DFT results

- NiO3Pd (C2/c, #15): r²SCAN+U shifted to the HSE06 gap real part of the refractive index at 589 nm with the electric field 18° off the a axis 3.31, index of refraction for b-polarized light (589 nm) 3.36, RI at 589 nm (22° from the c axis) 3.43
- HNaSe2 (P1, #1): r²SCAN shifted to the HSE06 gap refractive index n for 589 nm light polarised normal to (001) 2.14, index of refraction at 589 nm for light polarized almost perpendicular to the ac-plane 2.39, real part of the refractive index at 589 nm with the electric field 6° off the a axis 4.33
- F6GaNaZn (P-31c, #163): r²SCAN shifted to the HSE06 gap refractive index at 589 nm (E ⊥ c) 1.43, refractive index for 589 nm light polarised parallel to the c-axis 1.40
- Cl5KLiY (C2/c, #15): r²SCAN+rVV10 shifted to the HSE06 gap refractive index for 589 nm light polarised parallel to the c-axis 1.65, index of refraction for 589 nm light polarized perpendicular to the bc-plane 1.67, index of refraction for b-polarized light (589 nm) 1.67
- CoO5PZn (P-1, #2): r²SCAN+U shifted to the HSE06 gap real part of the refractive index at 589 nm with the electric field 37° off the a axis 1.93, RI at 589 nm (vibration direction 50° from b) 2.05, refractive index for 589 nm light polarised parallel to the c-axis 2.60
- HfO8P2Sr (C2/m, #12): r²SCAN shifted to the HSE06 gap index of refraction for b-polarized light (589 nm) 1.66, real part of the refractive index at 589 nm with the electric field 31° off the a axis 1.68, RI at 589 nm (33° from the c axis) 1.70
- inverse spinel copper(II) gallate (Imma, #74): r²SCAN shifted to the HSE06 gap refractive index n along [100] at λ = 589 nm 2.07, index of refraction for b-polarized light (589 nm) 2.07, refractive index for 589 nm light polarised parallel to the c-axis 1.98
- BiBr6KV (P-31c, #163): r²SCAN+U+rVV10 shifted to the HSE06 gap refractive index at 589 nm (E ⊥ c) 2.10, refractive index for 589 nm light polarised parallel to the c-axis 2.01